{"formula": "low-density amorphous structure of InGaZnO4 at 5.24 grams per cubic centimetre", "case": "Zn atom (bonded to 4 O; 3.89 Å from the defect) at an O vacancy holding one H (charge -1; as H on metal; the missing O was bonded to 1 Ga and 2 Zn; nearest metals Zn at 1.6 Å, Ga at 1.7 Å, Zn at 2.1 Å, Zn at 2.8 Å and Zn at 3.7 Å)", "xc": "r2SCAN", "remark": "not checked against measurements; a learned potential made the glass; it may ionize in a larger cell; metals trap two of the electrons, and in HSE06 such forms are almost never as stable as charge +1; without the cell's charged background, about 0.2 eV higher per unit of positive charge; with the core hole its sign may differ", "Zn 1s XPS binding energy shift (initial-state approximation) referenced to the mean of all Zn sites in the defect-free film [eV]": -0.27, "initial-state Zn 1s core-level binding energy shift relative to the same atom in the defect-free structure [eV]": -0.13}
{"formula": "bare (110) face of molybdenum", "case": "reaction SiH3(NiPr2) → C6H16NSi* + H* (by C-H scission; SiH3(NiPr2) = (diisopropylamino)silane), 1.12 nm² cell, gas at 10 Pa", "xc": "transition-state theory on r²SCAN+rVV10", "remark": "this method missed its lab check on sticking probabilities; assumes that the H is carried off; with estimated vibrations", "log10 of net reaction events per site per second at 150 °C, disregarding competing reactions": 4.2, "log10 of net reaction events per site per second at 250 °C, disregarding competing reactions": 4.3, "log10 of net reaction events per site per second at 350 °C, disregarding competing reactions": 4.3, "log10 of net reaction events per site per second at 450 °C, disregarding competing reactions": 4.2}
{"formula": "amorphous 5:1:3 indium-gallium-zinc oxide", "case": "Zn atom (neighbours O at 1.91, 1.97, 2.01 and 2.07 Å; nearest metal Zn at 3.07 Å), defect-free, quenched sample 4", "xc": "LAK ΔSCF on r²SCAN geometries", "remark": "not checked against measurements; a learned potential made the glass", "Zn 2p core-level binding energy shift relative to the Zn average in the defect-free film [eV]": -0.26}
{"formula": "clean GaAs(001)-c(4×4)β", "case": "reaction AsH3(g) → AsH2* + H* (dissociative adsorption) at the two atoms of one dimer (bare As and bare As), the dimer is the middle one of its block, 1.28 nm² cell", "xc": "r²SCAN+rVV10", "remark": "other bonds change too", "ZPE contribution to the overall reaction energy, from the separated reactants to the product [eV]": 0.03}
{"formula": "reaction Hacac* → acac* + H* on Si-terminated IrSi(011) (axes b < a < c)", "case": "Hacac: acetylacetone (enol), acac: acetylacetonate", "xc": "harmonic transition-state theory on RPBE//rev-vdW-DF2", "log₁₀ of the forward rate constant kf (s⁻¹) at 200 °C": 10.9, "log₁₀ of the forward rate constant kf (s⁻¹) at 300 °C": 11.2, "log₁₀ of the forward rate constant kf (s⁻¹) at 400 °C": 11.5, "log10 of the site-normalized backward rate constant in s⁻¹ at unit coverages, 300 °C": 9.8, "reactive sticking coefficient at 300 °C (log10)": -5.9}
{"formula": "Mo3Al", "sg": "Pm-3n, cubic", "case": "F interstitial defect, most stable site, F taken from F2 gas", "xc": "RPBE on rescaled r²SCAN geometries", "remark": "not checked against measurements", "solution energy without ZPE correction [eV]": 1.60, "zero-point-corrected dissolution energy (zero-point term from r²SCAN) [eV]": 1.66}
{"formula": "amorphous GaZnO_x (Ga/Zn = 1/1)", "case": "Zn atom (bonded to 4 O; 2.94 Å from the defect) at interstitial H (charge +1; as a hydroxyl; nearest metals Ga at 2.3 Å, Zn at 2.3 Å, Ga at 2.4 Å, Ga at 2.6 Å and Zn at 2.8 Å)", "xc": "r2SCAN", "remark": "not checked against measurements; a learned potential made the glass; without the cell's charged background, about 0.2 eV higher per unit of positive charge; with the core hole its sign may differ", "Zn 1s XPS binding energy shift (initial-state approximation) referenced to the mean of all Zn sites in the defect-free film [eV]": -0.05, "initial-state Zn 1s core-level binding energy shift relative to the same atom in the defect-free structure [eV]": 0.41}
{"formula": "the reaction Ta(NH3)Br2* → Ta(NH2)Br2* + H* on N-terminated ε-TaN(10-11)", "xc": "optB88-vdW//rev-vdW-DF2", "remark": "this method puts whole depositions too far uphill", "energy change of the surface reaction, each species adsorbed on its own [eV]": -1.37}
{"formula": "Rh", "sg": "Fm-3m, cubic", "case": "O interstitial defect, under 1 bar of O2, if no compound forms", "xc": "PBEsol on rescaled r²SCAN geometries", "remark": "the same calculation in r2SCAN missed its lab check on heats of solution", "base-10 logarithm of the solid solubility of oxygen at 100 °C in atoms per matrix atom": -22.9, "base-10 logarithm of the solid solubility of oxygen at 400 °C in atoms per matrix atom": -14.8, "base-10 logarithm of the solid solubility of oxygen at 800 °C in atoms per matrix atom": -11.0}
{"formula": "bare α-Al2O3(0001)", "case": "band of the antisymmetric C-H stretch of CH3 bonded to Si (the lower in wavenumber of 2 such; 2 modes per cell) at the reacting site after the step SiMe3(NMe2) → SiMe3* + NMe2*, 1.4 nm² cell", "xc": "PBEsol", "remark": "not checked against measurements; the product may have lower forms", "IR intensity per cell with the field normal to the surface [km/mol]": 4.2}
{"formula": "Pt5GaP", "sg": "P4/mmm", "case": "r2SCAN structure", "xc": "r²SCAN + Boltzmann transport with a constant mean free path", "remark": "this method missed its lab check; the lattice has imaginary phonons at 295 K in one or more functionals; a component's sign depends on the scattering that is assumed; the bands' parts of the mean Hall coefficient nearly cancel, so unequal scattering could change even its sign", "ordinary Hall coefficient for B ∥ a and ωcτ ≪ 1 at 295 K (RH < 0 for electrons) [×10⁻¹⁰ m³/C]": -3.48, "ordinary weak-field Hall coefficient at 295 K with the field along the c axis (negative for electron-like carriers) [×10⁻¹⁰ m³/C]": 23.0, "directionally averaged low-field Hall coefficient R0 at T = 295 K [×10⁻¹⁰ m³/C]": 5.35}
{"formula": "SiN(C(CH3)(NCH(CH3)2))(CH(CH3)2) bound to the (111) facet of Cu", "xc": "r²SCAN+rVV10//rev-vdW-DF2", "remark": "the same calculation in rev-vdW-DF2 missed its lab check", "formation energy with CH4(g), NH3(g), SiH4(g) and H2(g) as reference species [eV]": 6.25}
{"formula": "bare (110) face of tungsten", "case": "reaction Mo(NMe2)4 → Mo(NMe2)3* + NMe2* (Mo(NMe2)4 = tetrakis(dimethylamido)molybdenum), 1.13 nm² cell, gas at 10 Pa", "xc": "transition-state theory on rev-vdW-DF2//r²SCAN+rVV10", "remark": "this method missed its lab check on sticking probabilities; a higher saddle may lie on the way; a lower, reacted state exists; other bonds change too; the adsorbed molecule has a nearly broken bond", "log10 of net reaction events per site per second at 150 °C, disregarding competing reactions": 4.2, "log10 of net reaction events per site per second at 250 °C, disregarding competing reactions": 4.1, "log10 of net reaction events per site per second at 350 °C, disregarding competing reactions": 4.1, "log10 of net reaction events per site per second at 450 °C, disregarding competing reactions": 4.1}
{"formula": "wurtzite AlN with Ca on 8.33% of the cation sites and V on 4.17% of the cation sites", "case": "stress-free, one quasi-random Al42Ca4V2N48 cell", "xc": "HSE06", "ε11^S (static, ⊥ c)": 8.72, "εzz (static, z ∥ c) at constant strain": 10.51}
{"formula": "trivalent silicon defect bonded to three Si atoms near the interface of HfO2/SiO2 on Si(001)", "case": "0.6 Å into the Si from interface 4, the lower (001) face of Si against SiO2, total charge 0, reaction: Si-F + H2O → Si-OH + HF", "xc": "RPBE", "remark": "one path at one site in one model; not checked against measurements", "energy of the reaction's starting structure, taking the isolated uncharged passivated site plus H2O in vacuum as zero [eV]": 0.97, "energy of the transition state with respect to a lone neutral passivated site and a free H2O molecule [eV]": 2.22, "final-state energy EFS measured from the neutral passivated site and gas-phase H2O at infinite separation [eV]": 1.31}
{"formula": "gaseous RuF3(OH)", "case": "name: trifluoro(hydroxo)ruthenium", "xc": "B2GP-PLYP-D3(BJ)//ωB97X-D3(BJ)", "remark": "a ground state's spin is unsure", "electronic energy difference (singlet minus quintet) [eV]": 0.31, "ΔE_elec(triplet − quintet) [eV]": 0.37}